Q: What does r²SCAN give for Ca5Sn3 in I4/mcm?
A: The formation enthalpy is -0.76 eV/atom.